{"formula": "gaseous SnMe3(NiPr2)", "case": "name: (diisopropylamido)trimethyltin", "xc": "binary-encounter-Bethe (BEB) theory on G0W0 levels//ωB97X-D3(BJ)", "remark": "not checked against measurements", "total electron impact ionisation cross-section at 50 eV [Å²]": 33.3, "total electron impact ionisation cross-section at 70 eV [Å²]": 34.8, "total electron impact ionisation cross-section at 100 eV [Å²]": 33.4, "total electron impact ionisation cross-section at 200 eV [Å²]": 25.9, "total electron impact ionisation cross-section at 500 eV [Å²]": 14.9, "total electron impact ionisation cross-section at 1000 eV [Å²]": 8.98}
{"formula": "gaseous VHEt3", "case": "name: triethylhydridovanadium", "xc": "binary-encounter-Bethe (BEB) theory on G0W0 levels//ωB97X-D3(BJ)", "remark": "not checked against measurements", "total electron impact ionisation cross-section at 50 eV [Å²]": 22.8, "total electron impact ionisation cross-section at 70 eV [Å²]": 23.9, "total electron impact ionisation cross-section at 100 eV [Å²]": 23.1, "total electron impact ionisation cross-section at 200 eV [Å²]": 18.3, "total electron impact ionisation cross-section at 500 eV [Å²]": 10.7, "total electron impact ionisation cross-section at 1000 eV [Å²]": 6.47}
{"formula": "gaseous Ru(CO)(PF3)", "case": "name: carbonyl(trifluorophosphine)ruthenium", "xc": "binary-encounter-Bethe (BEB) theory on G0W0 levels//ωB97X-D3(BJ)", "remark": "not checked against measurements; a ground state's spin is unsure", "total electron impact ionisation cross-section at 50 eV [Å²]": 14.6, "total electron impact ionisation cross-section at 70 eV [Å²]": 16.0, "total electron impact ionisation cross-section at 100 eV [Å²]": 16.2, "total electron impact ionisation cross-section at 200 eV [Å²]": 13.8, "total electron impact ionisation cross-section at 500 eV [Å²]": 8.65, "total electron impact ionisation cross-section at 1000 eV [Å²]": 5.39}
{"formula": "gaseous FeCp", "case": "name: (cyclopentadienyl)iron", "xc": "binary-encounter-Bethe (BEB) theory on G0W0 levels//ωB97X-D3(BJ)", "remark": "not checked against measurements; a ground state's spin is unsure", "total electron impact ionisation cross-section at 50 eV [Å²]": 14.8, "total electron impact ionisation cross-section at 70 eV [Å²]": 15.6, "total electron impact ionisation cross-section at 100 eV [Å²]": 15.2, "total electron impact ionisation cross-section at 200 eV [Å²]": 12.4, "total electron impact ionisation cross-section at 500 eV [Å²]": 7.58, "total electron impact ionisation cross-section at 1000 eV [Å²]": 4.68}
{"formula": "gaseous RhCp2", "case": "name: bis(cyclopentadienyl)rhodium", "xc": "binary-encounter-Bethe (BEB) theory on G0W0 levels//ωB97X-D3(BJ)", "remark": "not checked against measurements", "total electron impact ionisation cross-section at 50 eV [Å²]": 31.6, "total electron impact ionisation cross-section at 70 eV [Å²]": 32.9, "total electron impact ionisation cross-section at 100 eV [Å²]": 31.7, "total electron impact ionisation cross-section at 200 eV [Å²]": 25.0, "total electron impact ionisation cross-section at 500 eV [Å²]": 14.6, "total electron impact ionisation cross-section at 1000 eV [Å²]": 8.87}
{"formula": "gaseous Al(OH2)", "case": "name: aquaaluminium", "xc": "binary-encounter-Bethe (BEB) theory on G0W0 levels//ωB97X-D3(BJ)", "remark": "not checked against measurements; a structure keeps a stray imaginary mode", "total electron impact ionisation cross-section at 50 eV [Å²]": 8.11, "total electron impact ionisation cross-section at 70 eV [Å²]": 7.67, "total electron impact ionisation cross-section at 100 eV [Å²]": 6.87, "total electron impact ionisation cross-section at 200 eV [Å²]": 4.95, "total electron impact ionisation cross-section at 500 eV [Å²]": 2.75, "total electron impact ionisation cross-section at 1000 eV [Å²]": 1.63}
{"formula": "gaseous ZnMe(NEtMe)", "case": "name: (ethylmethylamido)(methyl)zinc", "xc": "binary-encounter-Bethe (BEB) theory on G0W0 levels//ωB97X-D3(BJ)", "remark": "not checked against measurements", "total electron impact ionisation cross-section at 50 eV [Å²]": 16.4, "total electron impact ionisation cross-section at 70 eV [Å²]": 17.5, "total electron impact ionisation cross-section at 100 eV [Å²]": 17.3, "total electron impact ionisation cross-section at 200 eV [Å²]": 14.3, "total electron impact ionisation cross-section at 500 eV [Å²]": 8.82, "total electron impact ionisation cross-section at 1000 eV [Å²]": 5.50}
{"formula": "gaseous BCl2(AsH3)", "case": "name: (arsine)dichloroboron", "xc": "binary-encounter-Bethe (BEB) theory on G0W0 levels//ωB97X-D3(BJ)", "remark": "not checked against measurements", "total electron impact ionisation cross-section at 50 eV [Å²]": 14.6, "total electron impact ionisation cross-section at 70 eV [Å²]": 14.8, "total electron impact ionisation cross-section at 100 eV [Å²]": 13.9, "total electron impact ionisation cross-section at 200 eV [Å²]": 10.4, "total electron impact ionisation cross-section at 500 eV [Å²]": 5.81, "total electron impact ionisation cross-section at 1000 eV [Å²]": 3.45}
{"formula": "gaseous Ge(MeCp)2", "case": "name: bis(methylcyclopentadienyl)germanium", "xc": "binary-encounter-Bethe (BEB) theory on G0W0 levels//ωB97X-D3(BJ)", "remark": "not checked against measurements", "total electron impact ionisation cross-section at 50 eV [Å²]": 34.0, "total electron impact ionisation cross-section at 70 eV [Å²]": 35.1, "total electron impact ionisation cross-section at 100 eV [Å²]": 33.5, "total electron impact ionisation cross-section at 200 eV [Å²]": 25.9, "total electron impact ionisation cross-section at 500 eV [Å²]": 14.9, "total electron impact ionisation cross-section at 1000 eV [Å²]": 8.94}
{"formula": "gaseous Sc(SH)2", "case": "name: bis(sulfanyl)scandium", "xc": "binary-encounter-Bethe (BEB) theory on G0W0 levels//ωB97X-D3(BJ)", "remark": "not checked against measurements", "total electron impact ionisation cross-section at 50 eV [Å²]": 13.4, "total electron impact ionisation cross-section at 70 eV [Å²]": 13.4, "total electron impact ionisation cross-section at 100 eV [Å²]": 12.4, "total electron impact ionisation cross-section at 200 eV [Å²]": 9.30, "total electron impact ionisation cross-section at 500 eV [Å²]": 5.23, "total electron impact ionisation cross-section at 1000 eV [Å²]": 3.11}
{"formula": "gaseous Ta(NtBu)(OH)2", "case": "name: (tert-butylimido)dihydroxotantalum", "xc": "binary-encounter-Bethe (BEB) theory on G0W0 levels//ωB97X-D3(BJ)", "remark": "not checked against measurements", "total electron impact ionisation cross-section at 50 eV [Å²]": 22.4, "total electron impact ionisation cross-section at 70 eV [Å²]": 23.7, "total electron impact ionisation cross-section at 100 eV [Å²]": 23.1, "total electron impact ionisation cross-section at 200 eV [Å²]": 18.5, "total electron impact ionisation cross-section at 500 eV [Å²]": 11.0, "total electron impact ionisation cross-section at 1000 eV [Å²]": 6.66}
{"formula": "gaseous AlH(iBu)", "case": "name: hydrido(isobutyl)aluminium", "xc": "binary-encounter-Bethe (BEB) theory on G0W0 levels//ωB97X-D3(BJ)", "remark": "not checked against measurements", "total electron impact ionisation cross-section at 50 eV [Å²]": 15.7, "total electron impact ionisation cross-section at 70 eV [Å²]": 16.1, "total electron impact ionisation cross-section at 100 eV [Å²]": 15.2, "total electron impact ionisation cross-section at 200 eV [Å²]": 11.6, "total electron impact ionisation cross-section at 500 eV [Å²]": 6.59, "total electron impact ionisation cross-section at 1000 eV [Å²]": 3.94}
{"formula": "gaseous Ru(CO)4(py)", "case": "name: tetracarbonyl(pyridine)ruthenium", "xc": "binary-encounter-Bethe (BEB) theory on G0W0 levels//ωB97X-D3(BJ)", "remark": "not checked against measurements", "total electron impact ionisation cross-section at 50 eV [Å²]": 29.0, "total electron impact ionisation cross-section at 70 eV [Å²]": 31.4, "total electron impact ionisation cross-section at 100 eV [Å²]": 31.3, "total electron impact ionisation cross-section at 200 eV [Å²]": 25.8, "total electron impact ionisation cross-section at 500 eV [Å²]": 15.6, "total electron impact ionisation cross-section at 1000 eV [Å²]": 9.61}
{"formula": "gaseous Rh(Me-amd)(cod)", "case": "name: (1,5-cyclooctadiene)(N,N'-dimethylacetamidinato)rhodium", "xc": "binary-encounter-Bethe (BEB) theory on G0W0 levels//ωB97X-D3(BJ)", "remark": "not checked against measurements", "total electron impact ionisation cross-section at 50 eV [Å²]": 44.9, "total electron impact ionisation cross-section at 70 eV [Å²]": 47.0, "total electron impact ionisation cross-section at 100 eV [Å²]": 45.5, "total electron impact ionisation cross-section at 200 eV [Å²]": 35.9, "total electron impact ionisation cross-section at 500 eV [Å²]": 21.0, "total electron impact ionisation cross-section at 1000 eV [Å²]": 12.7}
{"formula": "gaseous NbI3", "case": "name: niobium triiodide", "xc": "binary-encounter-Bethe (BEB) theory on G0W0 levels//ωB97X-D3(BJ)", "remark": "not checked against measurements", "total electron impact ionisation cross-section at 50 eV [Å²]": 22.0, "total electron impact ionisation cross-section at 70 eV [Å²]": 21.6, "total electron impact ionisation cross-section at 100 eV [Å²]": 19.7, "total electron impact ionisation cross-section at 200 eV [Å²]": 14.4, "total electron impact ionisation cross-section at 500 eV [Å²]": 7.93, "total electron impact ionisation cross-section at 1000 eV [Å²]": 4.68}